Calculated properties

We ran HISS on tetragonal ordered Si0.125Ge0.875 (P-4m2) (-3% strain along the [110] axis, no transverse cell relaxation) and found that its calculated band gap is 0.85 eV.
When triclinic InAu2AsSe4 (P1) is calculated with sX-LDA, the calculated band gap is 1.05 eV.